1. O-vacancy defect near the interface of an amorphous Al2O3 film on amorphous SiO2, 4.4 Å into the amorphous Al2O3 from interface 1, at a site bonded to 3 Al: HSE (remark: one site in one model; a metastable level; includes a wider rearrangement of the stack; this method missed its lab check; includes rebonding) vertical defect level above the valence band edge of amorphous Al2O3, charge state +1 to 0 5.43 eV, structural relaxation energy after vertical charging, q = +1 to q = 0 1.99 eV, vertical defect level above the valence band edge of amorphous Al2O3, charge state 0 to +1 0.68 eV, structural relaxation energy after vertical charging, q = 0 to q = +1 2.75 eV, mass-weighted distortion ΔQ (+1/0) 19.2 amu^½ Å